First-principles data

Task: estimate the PBEsol ΔSCF on HSE06 geometries result for a Ge atom (bonded to 3 Si at 2.36 to 2.37 Å and 1 Ge at 2.43 Å; 4.5 Å from the defect's centre; 7.7 Å into the Si0.75Ge0.25 from the other interface) at interstitial H (charge -1; 8.9 Å into the Si0.75Ge0.25 from the interface) in a stack of SiO2 on Si0.75Ge0.25(001) strained to Si (remark: atoms' shifts narrowly missed their lab check; one small model of the interface; the alloy is an ordered stand-in).
Answer: Ge 2p CLS vs. the mean BE in the defect-free Si0.75Ge0.25 interior -0.26 eV, Ge 2p initial-state shift with respect to the average binding energy in the interior of the Si0.75Ge0.25 without the defect -0.25 eV and final-state shift ΔE_fin(Ge 2p) relative to the defect-free Si0.75Ge0.25 interior mean -0.01 eV

Task: estimate the PBEsol ΔSCF on r²SCAN+rVV10 geometries result for an N atom (bonded to 3 H, and to Hf of the surface; donating an H bond to F) of intact adsorbed NH3 on fluorinated monoclinic HfO2(-111) with a surface F density of 18.3 × 10¹⁴ cm⁻² (areal coverage of 0.76 per square nanometer) (remark: its lab check passed, but had no case like this; the surface is metastable, as it has a lower form; a bond of the surface opens).
Answer: N 1s binding energy (referenced to the vacuum level of the adsorbate-free surface, calibrated to one measured line) 406.75 eV